Simulation summary

We ran HSE06 hybrid DFT on the CaTi₂WO₈(100) surface (C2/m) (3.5 Å slab) and found that its surface formation energy is 1.47 J/m². When the Pt(110) surface (I4/mmm) (11.9 Å slab) is calculated with DFT (PBEsol), the density of electronic states g(E) within roughly 0.2 eV on either side of the Fermi level is 1.158 states/eV per atom. When SrZn₂Sb₂O₈ (P3̄) is calculated with DFT (PBEsol), the calculated VBM–CBM gap is 1.65 eV. When neutral V_Zr (11-fold site) in Zr₅Zn₂Sn (Fmmm) (supercell size: 32 atoms) is calculated with HSEsol, the density of electronic states g(E) within roughly 0.4 eV on either side of the Fermi level is 0.943 states/eV per atom. When FeRh₄ZnPb₂ (P4/mmm) is calculated with optB88-vdW, the density of electronic states g(E) within roughly 0.4 eV on either side of the Fermi level is 0.680 states/eV per atom, the electron spin polarization in an energy window around EF is -50.13 % and the maximum local spin moment is 3.024 μ_B. We ran HSE06 hybrid DFT on neutral V_Rh in MgTaRh₂ (I4/mmm) (32-site supercell, all Δμ = 0 relative to the elemental phases) (remark: doubtful: it includes the strain energy of another functional's geometry) and found that its E_form is 3.11 eV. When MgPdF6 (R-3) is calculated with r2SCAN+D3(BJ)-ATM, the formation energy from the elements is -2.37 eV/atom. We ran HSE06 hybrid DFT on the (010) surface of La3Pt2Ge4 (C2/m) (6.5 Å film) and found that its density of electronic states g(E) within roughly 0.2 eV on either side of the Fermi level is 0.458 states/eV per atom. When Pd₂AsSe (P2₁/c) is calculated with DFT (PBEsol), the density of electronic states g(E) within roughly 0.4 eV on either side of the Fermi level is 0.482 states/eV per atom. We ran rVV10 on the Ta₂Pd(001) surface (P4/nmm) (9.3 Å slab) and found that its work function Φ is 4.48 eV. We ran DFT (PBEsol) on Cu substituting for Ag in La6AgGa (C2/m) (1 in 4) and found that its substitution energy is 0.28 eV. We ran SevenNet-l3i5 (machine-learned potential) on VNbCSn (P6̄m2) and found that its formation energy from the elements is -0.42 eV/atom. When As_Ge in Fe₁₂CoGe₃ (Pm3̄m) (site fraction 1/6) is calculated with DFT (PBEsol), the cell length a is 5.624 Å, the ⟨d⟩ from the doped site to its 8 NNs is 2.411 Å and the atomic volume change ΔΩ/Ω0 is -0.105 %. When the (110) surface of WO2 (Fm-3m) (8.6 Å film) is calculated with PET-OMAD-S (machine-learned potential), the surface formation energy is 1.77 J/m². When a neutral Br vacancy (12-fold site) in layered antiperovskite Li7O2Br3 (I4/mmm) (24-atom cell) is calculated with HSE06 hybrid DFT, the average outward displacement of the defect's nearest neighbors is -0.031 Å and the maximum displacement of a host atom from its unrelaxed position is 0.055 Å. When a neutral Zr vacancy in Zr3TiNb3N8 (R-3m) (30-atom cell) is calculated with r2SCAN+SOC, the density of electronic states g(E) within roughly 0.4 eV on either side of the Fermi level is 0.263 states/eV per atom. When the YZnRhGe₂(100) surface (I4̄m2) (6.0 Å slab) is calculated with SevenNet-0 (machine-learned potential), the surface formation energy is 0.85 J/m². When Hf₂MoRu (P4/mmm) is calculated with DFT (PBEsol), the formation energy from the elements is -0.38 eV/atom. When P_S in FeSeS (P2₁/c) (site fraction 1/8) is calculated with r2SCAN meta-GGA, the cell length a is 5.793 Å, the b-axis length is 5.597 Å, the length of lattice vector c is 5.780 Å, the ⟨d⟩ from the doped site to its 4 NNs is 2.257 Å and the atomic volume change ΔΩ/Ω0 is 0.125 %. We ran DFT (PBEsol) on the YSc₄Hf(110) surface (Amm2) (8.3 Å slab) and found that its mean nearest-neighbour distance is 3.042 Å, its slab thickness d between the centres of the outermost atoms is 6.931 Å and its minimum distance between any two atoms is 2.899 Å. We ran AM05 on Ba₂ScO₄ (I4/mmm) (remark: doubtful: it includes the strain energy of another functional's geometry) and found that its formation energy from the elements is -2.90 eV/atom. When Tl_In (next to 1 P and 3 S) in In₅P₃S₃ (Pm) (site fraction 1/15) is calculated with r2SCAN meta-GGA, the substitution energy is 1.31 eV. We ran r2SCAN meta-GGA on SrRhAuGa₂ (P4/nmm) and found that its density of electronic states g(E) within roughly 0.4 eV on either side of the Fermi level is 0.377 states/eV per atom. We ran HSE06 hybrid DFT on the LiSrP(112̄0) surface (P6₃/mmc) (10.9 Å slab) and found that its surface formation energy is 0.94 J/m². We ran r2SCAN meta-GGA on Ir_Co (site 1 of 8) in NbVCo₂Ge₂ (Pm) (site fraction 1/16) and found that its calculated widest band gap in the vicinity of the Fermi level is 0.893 eV and its calculated energy gap between occupied and unoccupied states is 0.893 eV. We ran rVV10 on As substituting for S (site 1 of 4) in Hf4S4Se3Te (P3m1) (1 in 12) and found that its density of electronic states g(E) within roughly 0.4 eV on either side of the Fermi level is 0.223 states/eV per atom. When Bi substituting for Te in Cu2Te (C2/m) (1 in 8) is calculated with GAM, the density of electronic states g(E) within roughly 0.4 eV on either side of the Fermi level is 0.249 states/eV per atom. We ran r2SCAN meta-GGA on the Co₂Ni₇(112̄0) surface (P3̄1m) (6.4 Å slab) and found that its surface formation energy is 2.52 J/m². When Mn_Pb (3-fold site) in minium (Pb₃O₄) (site fraction 1/12) is calculated with vdW-DF-cx (remark: doubtful: the moment doesn't fit the electron count, so bands are partly filled on this k-mesh), the calculated widest band gap in the vicinity of the Fermi level is 0.306 eV and the calculated energy gap between occupied and unoccupied states is 0.000 eV. Experiment gives Pb3O4 (P42/mbc) a band gap of 2.1 eV (n-type). When the Ru₅Co₃(112̄0) surface (P3m1) (4.0 Å slab) is calculated with HSE06 hybrid DFT (remark: doubtful: it includes the strain energy of another functional's geometry), the surface formation energy is 2.61 J/m². When Sr₄CaCdAl₁₄ (I4̄2m) is calculated with HSE06 hybrid DFT (remark: doubtful: it includes the strain energy of another functional's geometry), the ΔE_mix vs. P4̄m2 Sr₂CaAl₇ and P4̄m2 Sr₂CdAl₇ is 10.26 meV per atom. When the Ni₆In₂SnSb(112̄0) surface (P6̄m2) (6.2 Å slab) is calculated with PET-OMat-S (machine-learned potential), the surface formation energy is 1.07 J/m².